With PBE+D3(BJ), we obtain for demicheleite-(Br) (BiSBr) (space group Pnma) (+1.2% uniaxial strain along [010]) an electron band mass of 0.39 m_e.